{"formula": "diffusion of ruthenium along the Σ3 (111)[1-10] symmetrical tilt grain boundary in face-centered cubic copper", "xc": "RPBE", "remark": "the same calculation in r2SCAN missed its lab check", "energy of the substitutional Ru above the most stable state of Ru there [eV]": 0.00, "energy of the pair of substitutional Ru and a vacancy on Cu sites above the most stable state of Ru there [eV]": 1.01}
{"formula": "ruthenium interfacial diffusion at the coincidence-lattice interface of Rh(111) against Ta-terminated WC-type TaN(0001)", "case": "near-coincidence 16:13 cell, rotated through 13.9°, TaN layer under 1.5% and 1.5% in-plane strain", "xc": "r2SCAN meta-GGA", "remark": "this method missed its lab check; an idealized interface", "energy of the substitutional Ru above the most stable state of Ru there [eV]": 0.00, "energy of the pair of substitutional Ru and a vacancy on Rh sites above the most stable state of Ru there [eV]": 1.33}